Simulation summary

When the neutral N vacancy in InAl$_3$N$_4$ [P$\bar{4}$3m] (32-atom supercell, elemental reference states) is calculated with DFT (r2SCAN), the defect formation energy is 4.79 eV.